{"formula": "C11b MoSi2 bicrystal with Sn-for-Mo substitution at its (112)[1-10] symmetric tilt boundary", "case": "segregant areal density 1.22 nm^-2", "xc": "DFT-PBEsol", "remark": "not checked against measurements", "segregation energy from the same sort of site in bulk MoSi2 (negative if bound) (most stable site) [eV]": -2.14}